Computed values

With BEEF-vdW, we obtain for the (110) Ni₃Ti₂Si₄ surface [Cmce, No. 64] (film 7.0 angstroms in thickness) a D(E) averaged from about 0.2 eV below to about 0.2 eV above E_F of 0.551 states/eV per atom. Calculations on the (100) VCuK₂S₄ surface [Fddd, No. 70] (film 5.3 angstroms in thickness) with DFT-PBEsol yield an E_surf of 0.93 J m⁻². With DFT-r2SCAN, we obtain for Ga_Fe in WFeBa₂O₆ [Fm3̄m, No. 225] (1/4 substitution) a D(E) averaged from about 0.4 eV below to about 0.4 eV above E_F of 0.134 states/eV per atom, a spin polarization ratio near the Fermi energy of -98.08 %, a net spin magnetisation per cell of 11 μ_B and a max. atomic spin moment m_s of 3.688 μ_B. Calculations on HfSe4 [P4/mcc] with DFT (LDA) yield a D(E) averaged from about 0.4 eV below to about 0.4 eV above E_F of 0.172 states/eV per atom.